DFT results

crystal	symmetry	case	functional	remark	result
bare (111)-oriented copper surface	-	surface Cu atom (bonded to 9 Cu, and to C of the adsorbate; level with the adsorbate-free surface's top heavy atom; one of 3 alike) beside reacted W(CO)6 (split into C5O5W (on Cu) and CO (on Cu)), areal coverage of 1.14 per square nanometer	r²SCAN on r²SCAN+rVV10 geometries	other products may be lower	Bader charge on Cu in the ground state 0.10 e; Bader charge of Cu with the core hole (hole charge included) 0.57 e; CLS_max − CLS_min for Cu 2p3/2 over like atoms (initial state) 0.09 eV
Ir	Fm-3m	Cu on Ir's site, 108-site supercell	r2SCAN	-	q_Bader(Cu) 0.40 e; d_min(Cu-Ir) 2.72 Å; Cu off-site displacement 0.00 Å; number of nearest neighbors of the Cu atom 12; V_rel -2.0 Å³; average principal value of the force-dipole tensor -4.8 eV
interstitial Cu solute atom in hydrogenated amorphous silicon carbonitride SiCN:H (21% H)	-	in the +1 charge state, mean over the most stable site of each cell	r2SCAN	the glass is a bond-switching model; the guest binds to a flaw of the glass in some cells	net atomic charge of Cu from Bader analysis 0.60 e; net spin magnetization 0 Bohr magnetons
ZrB2	P6/mmm	Cu migration by the interstitial mechanism	r2SCAN	-	net Bader charge of the Cu atom in the transition state -0.36 e; local magnetic moment on Cu in the transition state 0.0 Bohr magnetons; saddle-point relaxation volume 17.5 Å³; closest Cu-B contact in the saddle-point configuration 2.01 Å; closest Cu-Zr contact in the saddle-point configuration 2.08 Å
cuprite cuprous oxide	-	defect pair of interstitial H and interstitial H (H_i–H_i), charge state 0	r2SCAN	-	Bader charge on a single Cu atom at 4.1 Å from the defect centre 0.58 e; Bader charge on a single Cu atom at 5.4 Å from the defect centre 0.54 e
Ag (silver)	Fm-3m	(111) cleavage through a layer of substitutional Cu on Ag sites, Cu at the cleaved surface after relaxation, Cu areal density 3.42 nm⁻², i.e. 1 per 4 in-plane primitive cells, uncharged cell, interlayer spacing 2.37 Å at the cut	r2SCAN	-	q_Bader(Cu) 0.06 e; d_min(Cu-Ag) 2.687 Å; height h_Cu above the highest host surface atom -0.22 Å
Ta (tantalum)	Im-3m	Cu_Ta at the unstable stacking fault along the 1/2[1-11] slip path on (110)	r2SCAN	-	Bader charge on Cu at the site closest to the fault plane -0.84 e; shortest interatomic distance from Cu at the site adjacent to the fault plane (closest site) 2.737 Å; copper Bader net charge away from the fault (bulk-like site) -0.79 e; shortest bond length of Cu in the bulk-like region away from the fault 2.844 Å; defect relaxation volume away from the fault, in the bulk-like region -5.4 Å³
an extra Cu atom in fluorosilicate glass (SiOF) with 7% F	-	charge +1, mean over cells' lowest sites	r2SCAN	the glass is a bond-switching model	net atomic charge of Cu from Bader analysis 0.73 e; net spin magnetization 0 Bohr magnetons